DFT results

Within LAK on r²SCAN geometries, an O atom (neighbours Zn at 1.98 Å (which has 4 O), Zn at 1.99 Å (4 O), In at 2.08 Å (5 O), In at 2.38 Å (4 O); 3.69 Å from the defect) at an O vacancy holding one H (charge -1; as H on metal; the missing O was bonded to 3 In and 1 Zn; nearest metals In at 1.7 Å, Zn at 2.0 Å, In at 2.5 Å, In at 2.7 Å and In at 2.8 Å) in low-density a-InGaZnO4 model with ρ = 5.53 g·cm⁻³ (remark: such values missed their lab check; a learned potential made the glass; it may ionize in a larger cell; metals trap two of the electrons, and in HSE06 such forms are almost never as stable as charge +1) is found to have a ¹⁷O C_Q of 2.57 MHz and an asymmetry parameter η of the electric field gradient tensor of 0.25. An O atom (bonded to 3 In and 1 Zn at 1.92 to 2.56 Å) in amorphous In-Ga-Zn oxide (In:Ga:Zn = 2:1:1) (defect-free, quenched sample 2) was studied in r²SCAN with semicore states (remark: such values missed their lab check; a learned potential made the glass), where its ¹⁷O C_Q equals 3.76 MHz. Within LAK on r²SCAN geometries, an O atom (bonded to 2 In and 1 Ga; 2.74 Å from the defect) at interstitial H (charge -1; as H on metal; nearest metals In at 1.8 Å, Ga at 2.2 Å, Ga at 2.7 Å, Zn at 3.1 Å and In at 3.1 Å) in amorphous 1:2:1 indium-gallium-zinc oxide (remark: such values missed their lab check; a learned potential made the glass; usually not the lowest form at this charge; the sign means little, as η is near 1) is found to have a ¹⁷O C_Q of -4.29 MHz. An O atom (bonded to 1 In and 2 Ga; to 2 In and 2 Ga without the defect; 2.44 Å from the defect) at an O vacancy holding two H (charge +2; as one H on metal and a hydroxyl; the missing O was bonded to 1 In and 3 Ga; nearest metals Ga at 1.9 Å, Ga at 2.2 Å, Ga at 2.3 Å, In at 2.5 Å and Ga at 3.6 Å) in amorphous In-Ga-O with In:Ga = 1:5 was studied in r2SCAN meta-GGA (remark: such values missed their lab check; a learned potential made the glass), where its ¹⁷O C_Q equals 3.32 MHz and its asymmetry parameter η of the electric field gradient tensor equals 0.54. An O atom (bonded to 2 In and 1 Zn; 3.12 Å from the defect) at an O vacancy holding two H (charge +2; as one H on metal and a hydroxyl; the missing O was bonded to 2 In and 2 Zn; nearest metals Zn at 1.8 Å, In at 2.1 Å, In at 2.4 Å, Zn at 3.0 Å and Ga at 3.4 Å) in amorphous 1:1:2 indium-gallium-zinc oxide was studied in LAK on r²SCAN geometries (remark: such values missed their lab check; a learned potential made the glass), where its ¹⁷O C_Q equals 5.21 MHz. An O atom (bonded to 1 In and 3 Zn; 3.04 Å from the defect) at an O vacancy holding two H (charge +2; as one H on metal and a hydroxyl; the missing O was bonded to 1 In, 1 Ga and 1 Zn; nearest metals Zn at 1.7 Å, Ga at 2.0 Å, In at 2.8 Å, Zn at 3.3 Å and Zn at 3.3 Å) in amorphous 5:1:6 indium-gallium-zinc oxide was studied in HSE06 on r²SCAN geometries (remark: such values missed their lab check; a learned potential made the glass), where its ¹⁷O C_Q equals 1.33 MHz. An O atom (bonded to 2 In and 1 Ga at 1.83 to 2.09 Å) in amorphous In-Ga-O with In:Ga = 1:2 (no defects, quench #2) was studied in LAK on r²SCAN geometries (remark: such values missed their lab check; a learned potential made the glass), where its ¹⁷O C_Q equals 4.01 MHz. Within r2SCAN meta-GGA, an O atom (bonded to 3 In and 1 Zn; 2.93 Å from the defect) at an O vacancy holding one H (charge +1; as H on metal; the missing O was bonded to 3 In; nearest metals In at 2.1 Å, In at 2.3 Å, In at 2.5 Å, In at 3.1 Å and In at 3.2 Å) in amorphous In-Zn oxide (In:Zn = 5:1) (remark: such values missed their lab check; a learned potential made the glass) is found to have a ¹⁷O C_Q of 3.85 MHz and an asymmetry parameter η of the electric field gradient tensor of 0.68. An O atom (bonded to 2 In and 1 Ga; 3.00 Å from the defect) at interstitial H (charge -1; as a hydroxyl; nearest metals Zn at 2.6 Å, Ga at 2.6 Å, Ga at 2.7 Å, In at 3.3 Å and In at 3.3 Å) in amorphous 1:3:2 indium-gallium-zinc oxide was studied in HSE06 on r²SCAN geometries (remark: such values missed their lab check; a learned potential made the glass; metals trap two of the electrons, and in HSE06 such forms are almost never as stable as charge +1), where its ¹⁷O C_Q equals 5.42 MHz. An O atom (bonded to 2 In and 1 Ga; 3.12 Å from the defect) at an O vacancy holding one H (charge +1; as H on metal; the missing O was bonded to 3 In and 1 Ga; nearest metals In at 2.2 Å, In at 2.2 Å, In at 2.3 Å, Ga at 2.4 Å and In at 3.1 Å) in amorphous 4:1:1 indium-gallium-zinc oxide was studied in r2SCAN meta-GGA (remark: such values missed their lab check; a learned potential made the glass), where its ¹⁷O C_Q equals 4.93 MHz and its asymmetry parameter η of the electric field gradient tensor equals 0.40. Within HSE06 on r²SCAN geometries, an O atom (bonded to 1 Ga and 3 Zn; 3.65 Å from the defect) at an O vacancy holding one H (charge -1; as H on metal; the missing O was bonded to 2 In and 1 Ga; nearest metals Ga at 1.8 Å, In at 2.2 Å, In at 2.4 Å, Ga at 3.4 Å and Zn at 3.5 Å) in amorphous 3:1:2 indium-gallium-zinc oxide (remark: such values missed their lab check; a learned potential made the glass; it may ionize in a larger cell; metals trap two of the electrons, and in HSE06 such forms are almost never as stable as charge +1) is found to have a ¹⁷O C_Q of 0.78 MHz. Within r2SCAN meta-GGA, an O atom (bonded to 4 In; 3.75 Å from the defect) at interstitial H (charge -1; as H on metal; nearest metals In at 1.8 Å, In at 1.9 Å, Ga at 2.8 Å, Ga at 3.0 Å and Ga at 3.7 Å) in amorphous In-Ga-O with In:Ga = 3:1 (remark: such values missed their lab check; a learned potential made the glass; usually not the lowest form at this charge) is found to have a ¹⁷O C_Q of 1.69 MHz and an asymmetry parameter η of the electric field gradient tensor of 0.88. Within r2SCAN meta-GGA, an O atom (bonded to 3 Ga; 3.03 Å from the defect) at an O vacancy holding one H (charge +1; as H on metal; the missing O was bonded to 1 In and 2 Ga; nearest metals Ga at 1.8 Å, Ga at 2.2 Å, In at 2.5 Å, Ga at 2.8 Å and In at 3.6 Å) in amorphous In-Ga-O with In:Ga = 1:1 (remark: such values missed their lab check; a learned potential made the glass) is found to have a ¹⁷O C_Q of 4.04 MHz and an asymmetry parameter η of the electric field gradient tensor of 0.11. Within HSE06 on r²SCAN geometries, an O atom (bonded to 3 In and 1 Zn at 1.94 to 2.28 Å) in amorphous 4:2:3 indium-gallium-zinc oxide (no defects, quench #2) (remark: such values missed their lab check; a learned potential made the glass) is found to have a ¹⁷O C_Q of -1.98 MHz. An O atom (bonded to 2 Ga and 2 Zn; 3.67 Å from the defect) at an O vacancy (charge 0; the missing O was bonded to 2 Ga and 2 Zn; nearest metals Ga at 1.5 Å, Ga at 1.7 Å, Zn at 2.5 Å, Zn at 2.6 Å and Ga at 3.3 Å) in amorphous Ga-Zn-O with Ga:Zn = 5:1 was studied in LAK on r²SCAN geometries (remark: such values missed their lab check; a learned potential made the glass), where its ¹⁷O C_Q equals 3.83 MHz. An O atom (bonded to 1 In and 2 Zn at 1.88 to 2.12 Å) in amorphous In-Zn-O with In:Zn = 1:3 (no defects, quench #2) was studied in HSE06 on r²SCAN geometries (remark: such values missed their lab check; a learned potential made the glass), where its ¹⁷O C_Q equals 3.66 MHz.